Simulation summary

Crystal; Symmetry; System; Method; Remark; Result
β-Si3N4(10-10) with 4.5 NH2/nm² and 4.5 NH/nm²; -; "band of the twist of NH2 bonded to Hf and Si (mixed with the wag of NH2 bonded to Hf and Si; one mode per cell) at the reacting site after the step N-H* + HfCl4 → N-HfCl3* + HCl, 1.3 nm² cell"; PBEsol; "not checked against measurements; the product may have lower forms"; IR intensity per cell with the field normal to the surface 18 km/mol
wurtzite GaN; P63mc; Mg on Ga's site next to a vacancy of N, net spin 0 μB at charge +2 and 1 μB at charge +1; r2SCAN; "one charge is never the lowest (negative U); such barriers missed their lab check, and real ones can be far lower"; "Marcus activation energy for electron capture by the defect in charge state +2 0.52 eV; classical thermal barrier for hole capture from the 1D configuration-coordinate model, starting charge state +1 0.11 eV; hole capture barrier from Marcus theory (initial charge state +1) 0.11 eV"